Calculated properties

When a regular O site near the a-Al₂O₃/bixbyite In₂O₃(001) interface (1.9 Å into the amorphous Al2O3 from interface 1, total charge +1, reaction: O-H → H on another O, sought towards the channel's middle) is calculated with r²SCAN + harmonic transition-state theory (remark: one path at one site in one model; the products have a lower arrangement; only H's modes are counted; no tunnelling; not checked against measurements), the k_r,H/k_r,D at 125 °C is 3.4 and the k_r,H/k_r,D at 400 °C is 2.2.

When dissociative electron ionisation of isolated Ge(NH₂)₄ (products: Ge(NH₂)₃, NH₂⁺, 2 e⁻) is calculated with B2GP-PLYP-D3(BJ)//ωB97X-D3(BJ) (remark: not checked against measurements), the 0 K thermochemical threshold energy is 14.84 eV.

When the fcc Rh(111) / Si-terminated fluorite NiSi2(111) junction (listed from the bottom up, matched at 13:7 surface cells, strained by up to 2%, each crystal's close-packed rows turned from the last one's by 5°) is calculated with r2SCAN meta-GGA (remark: an idealized interface), the interlayer distance, lower Rh to upper NiSi₂ is 1.74 Å, the nearest-neighbor Rh-Si separation between the lower Rh and the upper NiSi₂ is 2.22 Å and the nearest-neighbor Rh-Ni separation between the lower Rh and the upper NiSi₂ is 2.66 Å.

When the gas-phase dissociative electron attachment e⁻ + C5F12 → n-C4F9⁻ + CF3 (parent molecule: perfluoropentane) is calculated with PBE0-D3(BJ)//ωB97X-D3(BJ) (remark: not checked against measurements), the 0 K thermochemical threshold energy is 1.75 eV.

We ran ωB97M-V//ωB97X-D3(BJ) on gaseous HfCl3(OEt) (name: trichloro(ethoxo)hafnium) and found that its cation energy change on optimisation from the neutral molecule's geometry is -0.70 eV.

We ran HSE06 on r²SCAN geometries on an O atom (neighbours Ga at 1.87 Å (which has 4 O), In at 2.16 Å (5 O), In at 2.21 Å (5 O), In at 2.36 Å (5 O); 2.32 Å from the defect) at interstitial H (charge -1; as H on metal; nearest metals In at 2.1 Å, In at 2.1 Å, Zn at 2.7 Å, Ga at 2.7 Å and In at 2.7 Å) in InGaZnO₄ (amorphous) (remark: such values missed their lab check; a learned potential made the glass; usually not the lowest form at this charge) and found that its NQCC C_Q for ¹⁷O is 2.13 MHz and its quadrupolar asymmetry parameter η_Q is 0.41.

When a C atom (in C7H13HfN2; bonded to H, 2 C and Hf; one of 5 alike) of the adsorbed product of the step N-Hf(C5H5)(NMe2)2* + NH3 → N-Hf(C5H5)(NH2)(NMe2)* + HNMe2 (earlier: HfCp(NMe2)3 binds at N-H and loses NMe2 as HNMe2) on β-Si3N4(0001) with 6.0 NH2 and 6.0 NH per nm² (coverage 0.67 per nm²) is calculated with HSE06 ΔSCF on r²SCAN+rVV10 geometries (remark: not checked against measurements; the product may have lower forms), the C 1s XPS chemical shift vs. C bonded to H, 2 C and Hf in the free HfCp(NMe2)3 molecule is -0.93 eV.

We ran r²SCAN + transition-state theory with a kT/h prefactor on a regular O atom near the interface of amorphous SiO2 on β-Ga2O3(-201) (1.2 Å into the β-Ga2O3 from interface 2, total charge +1, reaction: O-H → H on another O, sought towards the channel's middle) (remark: one path at one site in one model; not checked against measurements) and found that its log10(k_f/s⁻¹) with zero-point energy correction at 125 °C is 3.8, its log10(k_f/s⁻¹) with zero-point energy correction at 400 °C is 7.8, its log10(k_reverse [s⁻¹]) at 125 °C, incl. ZPE is 0.7 and its log10(k_reverse [s⁻¹]) at 400 °C, incl. ZPE is 5.9.

When H at an interstitial site near the interface between HfO₂/SiO₂ and strained Si₀.₇₅Ge₀.₂₅(001) (in-plane lattice parameter of Si) (0.6 Å into the amorphous SiO2 from interface 4, the lower (001) face of Si0.75Ge0.25 against SiO2, bonded to 2 Si at charge +1, bonded to 1 Si at charge -1) is calculated with r2SCAN meta-GGA (remark: one site in one model; a metastable level in HSE06; its depth differs with its charge; the same calculation in HSE06 missed its lab check), the defect transition level (+1/-1) above E_V of Si₀.₇₅Ge₀.₂₅ is 0.18 eV.

When the gas-phase reaction TiCl3(iPr-amd) → TiCl3 + iPr-amd (iPr-amd: N,N'-diisopropylacetamidinato) is calculated with a collision-limit estimate on r²SCAN-D4//PBE0-D3(BJ) (remark: not checked against measurements), the upper limit of log10 k∞ (k∞ in s⁻¹) at 200 °C is -18.1, the upper limit of log10 k∞ (k∞ in s⁻¹) at 300 °C is -11.4 and the upper limit of log10 k∞ (k∞ in s⁻¹) at 400 °C is -6.8.

When a Ga dangling bond (backed by three As) near the interface of HfO2 on GaAs(110) (1.0 Å into the GaAs from interface 2, the lower (110) face of GaAs against HfO2, total charge 0, reaction: Ga• + H2 → Ga-H + H) is calculated with HISS (remark: one path at one site in one model; the released atom ends up bonded, not free; not checked against measurements), the energy change from the isolated neutral dangling bond and gaseous H₂ to the initial state is 0.31 eV, the E_TS relative to neutral DB + H₂(g) is 1.03 eV, the FS energy referenced to the separated reactants, neutral dangling bond and gas-phase H₂ is 0.14 eV and the reaction energy from isolated reactants to isolated products is 1.37 eV.

We ran scalar-relativistic CCSD(T) on the isolated neutral Li–In diatomic system (lowest electronic state found, spin-unrestricted) (remark: unlike r2SCAN's) and found that its number of excess majority-spin electrons at a distance of 2.4 Å is 0.00.

When w-Al₀.₆₇Sc₀.₃₃N:B with B at 16.7% of cation sites ((0001) film at +3% biaxial strain, one quasi-random Al24Sc16B8N48 cell) is calculated with r²SCAN+rVV10, the ECN of Al is 3.9, the average length of bonds to Al is 1.913 Å, the ECN of Sc is 4.3, the average length of bonds to Sc is 2.127 Å, the ECN of B is 2.9 and the average length of bonds to B is 1.507 Å.

We ran r²SCAN ΔSCF on Rh incorporated on the Hf sublattice in HfZrO₄ (HZO) (Pc, No. 7) (polar orthorhombic phase, Hf and Zr in alternate (001) planes, charge -1, atom: Hf with 7 O at 2.02 to 2.29 Å, 3.8 Å from the defect) (remark: such values missed their lab check, which had only other elements; the frozen core may make Hf's shifts 10 to 20% too large) and found that its E_B(Hf 4f) − E_B(Hf 4f, perfect crystal) is -0.37 eV, its initial-state contribution to the Hf 4f core-level shift relative to the perfect crystal is -0.37 eV and its core-hole screening component of the hafnium 4f XPS chemical shift vs. the defect-free crystal is 0.00 eV.

When a freestanding (011)-oriented HfO₂ thin film 8 cation layers thick, cut from the ferroelectric orthorhombic Pca2_1 phase (polar axis c, with 1 × (OH⁻ added on the positive face and H⁺ added on the negative face) per 37 Å² cell) is calculated with PBEsol on r²SCAN+rVV10 geometries (remark: not checked against measurements; sensitive to the arrangement of H), the vacuum level of the positively polarized surface relative to the negatively polarized surface is 1.17 eV.

We ran PBE0-D3(BJ) on the gas-phase reaction Hf(N(CH3)2)4 → HfH(N(CH3)2)3 + CH3NCH2 (remark: not checked against measurements) and found that its Δ_rH(298 K) is 198.2 kJ mol⁻¹ and its entropy change on reaction at a temperature of 298 K and a pressure of 1 bar is 159 J/(mol K).

When interstitial H near the interface of Al2O3 on As-terminated In0.5Ga0.5As(001) (0.3 Å into the amorphous Al2O3 from interface 2, the lower As-terminated (001) face of In0.5Ga0.5As against Al2O3, bonded to 1 O at charge +1, bonded to 2 Al at charge -1, Fermi level at the VBM of In0.5Ga0.5As, against H2 molecules) is calculated with HISS (remark: one site in one model; includes a wider rearrangement of the stack; the H stays a proton, with its electrons on the stack's own atoms; not checked against measurements), the E^f (q = 0) is 0.89 eV.

We ran ωB97M-V//ωB97X-D3(BJ) on O atom loss from gaseous NbO(NH₂)₃ to form Nb(NH₂)₃ (remark: not checked against measurements; a structure keeps a stray imaginary mode) and found that its BDE at 0 K is 7.82 eV.

When a freestanding [110]-oriented nanowire, 1.35 nm in diameter, of CuAl₂ (copper dialuminide) (I4/mcm, No. 140) (84 atoms per repeat, as Al56Cu28) is calculated with PBEsol on rescaled r²SCAN geometries, the N(E_F) is 0.417 states/(eV atom).

We ran r²SCAN+rVV10 on SiMe3Cl adsorbed on Ru(0001), with a full layer of H in fcc hollows (coverage 0.99 per nm², intact) (remark: not checked against measurements) and found that its E_ads (negative for stable adsorption) is -0.43 eV.

We ran DD-PBE0 on HSE06 geometries on the O vacancy in cubic yttrium oxide (Ia3̄, No. 206) (charge +1, spin 1/2, about C1 symmetry, nucleus: O with 4 Y at 2.24 to 2.34 Å, 4.54 Å from the atom with the most spin) and found that its ¹⁷O Fermi contact term is -8.20 MHz, its axial component of the ¹⁷O hyperfine tensor, (A∥ − A_iso)/2 is -2.26 MHz, its e²qQ/h for ¹⁷O is 0.64 MHz and its spin density integrated over the atom's Voronoi cell is 0.033 electrons.

When an O atom (bonded to 2 In and 2 Zn; 2.43 Å from the defect) at an O vacancy (charge +2; the missing O was bonded to 3 In and 2 Zn; nearest metals Zn at 2.2 Å, In at 2.4 Å, In at 2.4 Å, Zn at 2.4 Å and In at 2.6 Å) in amorphous In-Zn mixed oxide with a molar In-to-Zn ratio of 1:2 is calculated with r2SCAN meta-GGA (remark: such values missed their lab check; a learned potential made the glass), the NQCC C_Q for ¹⁷O is -1.64 MHz and the quadrupolar asymmetry parameter η_Q is 0.84.

We ran rev-vdW-DF2 on the elementary step CH₃CCHC(CH)O* + * → CH₃CCHC(C)O* + H* on Mo(321) (remark: this method missed its lab check) and found that its E_a from the adsorbed reactant is 0.33 eV.

We ran transition-state theory on r²SCAN+rVV10 on MoCl5 adsorbed on a full inhibitor layer of acetic acid (bound by AcOH + OH* → C2H3O2* + H2O; 3.8 per nm²), less one molecule per cell, on non-crystalline RuO₂ skin on Ru(0001) carrying 3.8 OH groups per nm² (native oxide of ruthenium, modelled) (1.57 nm² cell, gas at 10 Pa) (remark: not checked against measurements; one patch of a glass that a learned potential made; the reference layer relaxed to a lower form; with estimated vibrations) and found that its log₁₀ of the equilibrium fractional surface coverage of the undissociated molecule at 400 °C, reactions excluded is -0.6.

When the step in which adsorbed CoCl₂ and adsorbed SiH₃ react to give adsorbed CoCl and adsorbed SiH₃Cl on Si-terminated CoSi₂(111) is calculated with harmonic transition-state theory on optB88-vdW//rev-vdW-DF2 (remark: the same calculation in rev-vdW-DF2 missed its lab check on barriers; only an estimate, as no saddle converged; further bonds break past the saddle), the log10 of the forward rate constant in s⁻¹ at 200 °C, per site at unit coverages is 6.0, the log10 of the forward rate constant in s⁻¹ at 300 °C, per site at unit coverages is 7.0, the log10 of the forward rate constant in s⁻¹ at 400 °C, per site at unit coverages is 7.7 and the base-10 logarithm of the per-site reverse rate constant in s⁻¹ at 300 °C and unit coverages is 11.0.

We ran DD-r²SCAN on Rh incorporated on the Si sublattice in zinc-blende SiGe (F4̄3m, No. 216) (an ordered alloy, net spin 1 μB at charge 0 and 0 μB at charge -1) (remark: the same atoms are lower as another defect; such barriers missed their lab check, and real ones can be far lower) and found that its Marcus electron-capture barrier, q = 0 is 0.02 eV and its Marcus barrier for hole capture in charge state -1 is 0.55 eV.

We ran ωB97X-D3(BJ) on the gas-phase protolysis MoF6 + N2H4 → Mo(NH2NH)F5 + HF and found that its S(products) − S(reactants) at 298 K and 1 bar is -15.2 J/(mol K) and its ΔZPVE from reactants to products is -3.6 kJ mol⁻¹.

When gaseous Ta(NtBu)(NMe2) (name: (tert-butylimido)(dimethylamido)tantalum) is calculated with ωB97M-V//ωB97X-D3(BJ) (remark: not checked against measurements), the vertical ionization energy is 6.22 eV, the first adiabatic ionization energy is 6.11 eV, the vertical electron affinity (VEA) is 0.37 eV and the EA (adiabatic) is 0.67 eV.

When the third transition state in the aqueous oxidation of the Si-Si bond of SiH2(OH)-SiH2CH3 (a cluster model of carbon-doped silicon) by peracetic acid (3 further explicit waters, etchant at 1 mol/L, multistep oxidation; at this point: 2 Si-O bonds form, Si-Si breaks and O-O breaks) is calculated with ωB97M-V/SMD//B3LYP-D4, the Si(central)–Si(leaving) Wiberg index is 0.71, the intrinsic atomic orbital partial charge on the central silicon atom is 0.92 e, the IAO partial charge of the leaving silicon atom is 0.64 e and the Si-O WBO (bond being formed) is 0.07.

When Au on N's site in HfN (Fm-3m) (rich limits set by the pure elements or spontaneous vacancies, ignoring other compounds) is calculated with optB86b-vdW on r²SCAN geometries (remark: not checked against measurements), the solution energy of Au under Hf-rich conditions, relative to bulk Au is 4.44 eV and the solution energy of Au under N-rich conditions, relative to bulk Au is 6.10 eV.

We ran r2SCAN meta-GGA on tetragonal (P42/nmc) Hf0.5Zr0.5O2 with Sc on 6.25% of the cation sites and compensating vacancies on 1.56% of the O sites (clamped to the polar phase's (001) plane at -1% biaxial strain, in its own lowest orientation, one quasi-random Hf15Zr15Sc2O63 cell) (remark: the same calculation in r2SCAN+rVV10 missed its lab check) and found that its direction-averaged clamped-strain static permittivity is 56.0, its static permittivity normal to the film at fixed strain, with its fourfold axis in the film's plane is 75.8, its smallest eigenvalue of the static ε_r tensor at zero strain change is 18.8, its intermediate principal static dielectric constant (strain-clamped) is 72.0 and its largest principal low-frequency dielectric constant, clamped (fixed strain) is 77.2.

We ran binary-encounter-Bethe (BEB) theory on Hartree-Fock orbitals with an ωB97M-V threshold on gaseous ZnH(NEt2) (name: (diethylamido)hydridozinc) (remark: not checked against measurements) and found that its Maxwell-averaged electron ionisation rate coefficient ⟨σv⟩ at T_e = 2 eV is 6.4e-16 m³/s, its Maxwell-averaged electron ionisation rate coefficient ⟨σv⟩ at T_e = 3 eV is 3.9e-15 m³/s, its Maxwell-averaged electron ionisation rate coefficient ⟨σv⟩ at T_e = 5 eV is 2.2e-14 m³/s and its Maxwell-averaged electron ionisation rate coefficient ⟨σv⟩ at T_e = 10 eV is 1.1e-13 m³/s.